{"compound": "RhSi", "space_group": "Pnma, #62", "system": "helium at an interstitial site, in equilibrium with helium at 1 bar, assuming no compound precipitates", "method": "RPBE on rescaled r²SCAN geometries", "remark": "not checked against measurements", "log10 of the helium solubility (atoms per host atom) at 100 °C": -58.5, "log10 of the helium solubility (atoms per host atom) at 400 °C": -35.5, "log10 of the helium solubility (atoms per host atom) at 800 °C": -24.8}
{"compound": "IrSi", "space_group": "Pnma", "system": "interstitial He, under 1 bar of He, if no compound forms", "method": "PBEsol on rescaled r²SCAN geometries", "remark": "not checked against measurements", "log10 of the helium solubility (atoms per host atom) at 100 °C": -51.4, "log10 of the helium solubility (atoms per host atom) at 400 °C": -31.6, "log10 of the helium solubility (atoms per host atom) at 800 °C": -22.4}